Computed values

Calculations on TaW2Mo13 (P4/mmm) with HSE (remark: doubtful) yield a density of states within about 0.4 eV of the Fermi level of 0.422 states/eV per atom.

With GGA-PBEsol, we obtain for Ni6 Pd3 Pt1 (#8) (Cm order with 36% unlike pairs) a density of states within about 0.4 eV of the Fermi level of 1.475 states/eV per atom, a spin polarisation near the Fermi level of -56.33 %, a largest spin moment on one atom of 0.797 μB and an energy relative to the Pm order with 54% unlike pairs of -10.32 meV/atom.

With HSE, we obtain for Nb1 Ni3 Si2 (#12) a density of states within about 0.4 eV of the Fermi level of 0.400 states/eV per atom.

With HSE, we obtain for Al6 Cu2 Mo1 Nb3 (#156) (+4.5% shear strain between [11-20] and [0001]) a density of states within about 0.4 eV of the Fermi level of 0.235 states/eV per atom.

Calculations on orthorhombic MnAl<sub>6</sub> with r2SCAN-L yield a density of states within about 0.4 eV of the Fermi level of 0.337 states/eV per atom.

With DFT-LDA, we obtain for MoCo2Pt (I4/mmm) (at 7.5 GPa) a density of states within about 0.4 eV of the Fermi level of 1.224 states/eV per atom and a largest spin moment on one atom of 0.419 μB.

With DFT-LDA, we obtain for Al7 Ta6 (#166) (-2% uniaxial strain along [11-20]) a density of states within about 0.4 eV of the Fermi level of 0.588 states/eV per atom.

Calculations on Mo1 Se6 V2 (#2) (C2/m order) with DFT-LDA yield a density of states within about 0.4 eV of the Fermi level of 0.472 states/eV per atom.